{"compound": "hexagonal Os", "space_group": "P6_3/mmc", "system": "isolated 0.86 nm thick (0001) slab, at 300 K, for charge transport in the [1-100] direction in a slab of 4 atomic planes", "method": "DFT (r2SCAN)", "remark": "not checked against measurements", "ballistic conductance per unit width G/W [G₀/nm]": 16.0, "ballistic electrical conductance divided by cross-section area [×10¹⁵ S/m²]": 1.43, "per-area ballistic conductance ratio (G/A)/(G/A)_bulk": 1.28, "σ/σ_bulk in the constant relaxation time approximation with τ = τ_bulk": 1.10}